monoclinic Ga2Ca3N4 (space group No. 15), interstitial Ga by r2SCAN with HSE06 band edges => transition level ε(2−/3−) measured from the VBM 2.49 eV, transition level ε(2−/3−) measured down from the CBM 0.69 eV
GaP, W migration by the interstitial mechanism, zinc-blende, charge 0 by HSE (remark: If the spin changes on the way, to 2 unpaired electrons, the barrier in r2SCAN in the smaller cell could be as low as 2.00 eV; If the spin changes on the way, to 4 unpaired electrons, the barrier in r2SCAN could be as low as 1.76 eV; If the spin changes on the way, to 4 unpaired electrons, the barrier in HSE06 could be as low as 1.84 eV) => barrier to long-range migration in 3D 2.35 eV
monoclinic AlGa3N4 (space group No. 8), antisite N on the Al sublattice by DD-RSH-CAM => transition level ε(2+/+) measured from the VBM 1.02 eV, transition level ε(2+/+) measured down from the CBM 3.24 eV, transition level ε(+/0) measured from the VBM 2.42 eV, transition level ε(+/0) measured down from the CBM 1.85 eV, transition level ε(0/−) measured from the VBM 2.60 eV, transition level ε(0/−) measured down from the CBM 1.66 eV
rhombohedral SnCu3Cs2F12 (space group No. 166), (0001) surface plane, top layer 3 F, then 3 Cu, from the bulk band edges by r²SCAN => CBM depth below vacuum 5.12 eV
monoclinic WLuO4 (space group No. 13), (11-1) surface plane, top layer O, then 2 O by r2SCAN+U => surface energy γ 0.92 J/m^2
monoclinic AlLiP2S6 (space group No. 15) by r2SCAN+rVV10 => energy per unit area required to peel a layer from the bulk 14.3 meV/Å^2, exfoliation energy 50 meV/atom, IE (monolayer) 6.80 eV, monolayer EA 3.50 eV
rhombohedral CdRb4Br6 (space group No. 167), (10-11) surface plane, top layer Br, then 2 Rb, from the bulk band edges by r2SCAN+rVV10 => IP 5.83 eV
HfSiSeS (25% S) (space group No. 129), disordered solid solution by r2SCAN+rVV10 => heat of mixing 6.4 meV/atom, regular-solution interaction parameter 0.102 eV per shared site, volumetric mass density 8.60 g/cm³, departure of the cell volume from Vegard's law (positive if larger) 0.1 %
Bi(HSeO3)(SeO3) (space group Cc), O vacancy, site 4a at 0.22 0.33 0.62, in the growth that favours it most by r2SCAN+rVV10 with HSE06 band edges (remark: further charges may be stable) => formation energy (EF = Eg/2) 1.35 eV
orthorhombic Ni2Sc3Si3 (space group No. 63), (100) surface plane, top layer Ni2Sc3Si3, then Ni2Sc3Si3 by r²SCAN => outward relaxation of surface Sc atoms relative to the slab center -0.05 Å, outward relaxation of surface Ni atoms relative to the slab center -0.15 Å
BaSn0.7Zr0.3(PO4)2 (space group No. 12), disordered solid solution by HSE => computed bandgap energy 6.07 eV
monoclinic Sr4O4Se3 (space group No. 6), Sr monovacancy, 2c lattice site at (0.75, 0.28, 0.5) in reduced coordinates by r2SCAN with HSE06 band edges (remark: further charges may be stable) => transition level ε(0/2−) measured from the VBM 1.34 eV, transition level ε(0/2−) measured down from the CBM 2.01 eV